First-principles data

crystal	symmetry	system	theory	remark	result	lab value
TaSbNbVO10	Pm	-	PET-MAD-S 1.6 (machine-learned potential)	doubtful: the cell and its end members may not have kept one structure	energy of mixing from Ta2NbVO10 and Sb2NbVO10 in the Pm structure 1.766 meV/atom	-
AuPt3	Pm-3m	-	PBEsol	-	formation energy 0.06 eV/atom	-
t-zirconium dioxide(101)	-	8.8-Å-thick slab	r2SCAN+D3(BJ)	-	ionization energy 7.07 eV	-
Ti3HfO8	P-4m2	neutral vacancy on the hafnium sublattice (V_Hf), 48-atom supercell, referenced to the pure elements	SevenNet-0 (machine-learned potential)	-	formation energy 15.44 eV	-
GaV6Si	Pm-3	-	SCAN	doubtful	density of states within about 0.4 eV of the Fermi level 1.215 states/eV per atom	-
CrAuO2(11-20)	R-3m	4.6-Å-thick slab	vdW-DF-C09	doubtful: it includes the strain energy of another functional's geometry	surface energy 1.82 J/m2	-
SiGe	Imm2	(010) surface, 19.4 Å film, hydrogen-capped	PBEsol	-	calculated band gap 0.27 eV	Si0.5Ge0.5 (alloy, amorphous): optical gap = 1.43 eV (film, hydrogenated a-Si,Ge:H, about 50 at.% Ge, magnetron sputtered, Tauc plot)
Ag	Fm-3m	Fe substituting for Ag, 12.5% Fe	PBEsol	doubtful	density of states within about 0.4 eV of the Fermi level 0.751 states/eV per atom; spin polarisation near the Fermi level -60.82 %	-